DFT results

According to transition-state theory on ωB97M-V//r2SCAN+rVV10, the reaction O-Co(C5H5)* + H2O + H2O → O-Co(OH)* + CpH + H2O (co-reactant's ligand exchange; following O-H* + CoCp2 → O-Co(C5H5)* + CpH; the grafted Co is bonded to one O and one OH of the surface) on α-cristobalite SiO2(101) with 4.9 single Si-OH groups per nm² (1.63 nm² cell) (remark: r2SCAN+rVV10 missed its lab check on barriers; a spin crossing wasn't calculated; the products lie above the transition state; the reference surface isn't in its lowest form; the reference surface relaxed to a lower form) has a log10(k/s⁻¹) from the adsorbed state at 100 °C of -14.7, a log10(k/s⁻¹) from the adsorbed state at 200 °C of -9.3, a log10(k/s⁻¹) from the adsorbed state at 300 °C of -5.9 and a log10(k/s⁻¹) from the adsorbed state at 400 °C of -3.4.

At the transition-state theory on RPBE//r2SCAN+rVV10 level, the reaction H* + H* → H2(g) (recombinative desorption) at the two atoms of one dimer (Si-H and Si-H) on otherwise clean Si(001)-2x1 strained in plane by −1.5% (2.29 nm² cell) (remark: r2SCAN+rVV10 missed its lab check on barriers) shows a log10 k (k in s⁻¹) at 400 °C of -3.3, a log10 k (k in s⁻¹) at 600 °C of 0.5, a log10 k (k in s⁻¹) at 800 °C of 3.0 and a log10 k (k in s⁻¹) at 1000 °C of 4.6.

According to transition-state theory on HSE06-D3(BJ)//r2SCAN+rVV10, the reaction AsH2C(CH3)3(g) → AsHC(CH3)3* + H* (dissociative adsorption) at the two atoms of one dimer (bare Ge and bare Ge) on 2×1-reconstructed Si(001), otherwise H-terminated (2.36 nm² cell) (remark: r2SCAN+rVV10 missed its lab check on barriers) has a log10(k/s⁻¹) from the adsorbed state at 400 °C of 7.9, a log10(k/s⁻¹) from the adsorbed state at 600 °C of 9.0, a log10(k/s⁻¹) from the adsorbed state at 800 °C of 9.7 and a log10(k/s⁻¹) from the adsorbed state at 1000 °C of 10.2.